Simulation summary

| Compound | System | Functional | Remark | Initial-state energy E_IS referenced to the isolated neutral passivated dangling bond and H2S(g) [eV] |
|---|---|---|---|---|
| three-coordinated Si bonded to one Ge, one O and one Si near the interface of HfO2/SiO2 on Si0.75Ge0.25(001) biaxially strained to Si | 0.6 Å into the Si0.75Ge0.25 from interface 1, the upper (001) face of Si0.75Ge0.25 against SiO2, total charge 0, reaction: Si-H + H2S → Si-SH + H2 | RPBE | one path at one site in one model; an end point may not be fully relaxed; the reactants have a lower arrangement; not checked against measurements | -0.22 |